Computed values

crystal; case; method; remark; result
pre-reactive complex for the oxidative addition reaction Co(CO)2(NO) + HBr → CoHBr(CO)2(NO) in the gas phase; singlet; ωB97X-D3(BJ); spin-contaminated; "distance between the Br and H atoms whose bond is broken in the reaction 1.42 angstrom; Br-H Mayer bond order (bond broken by the reaction) 0.96; Co–Br distance (bond formed in the reaction) 2.57 angstrom; MBO(Co–Br) for the bond formed during the reaction 0.34; Co–H distance (bond formed in the reaction) 3.22 angstrom; MBO(Co–H) for the bond formed during the reaction 0.00"
transition state for the oxidative addition reaction RhH(CO)3 + HBr → RhH2Br(CO)3 in the gas phase; singlet path; ωB97X-D3(BJ); -; "r_Br–H (breaking bond) 1.67 angstrom; order of the breaking bromine-hydrogen bond from Mayer analysis 0.50; length of the developing rhodium–bromine bond 2.62 angstrom; MBO of the forming Rh–Br bond 0.55; length of the developing rhodium–hydrogen bond 1.70 angstrom; MBO of the forming Rh–H bond 0.41"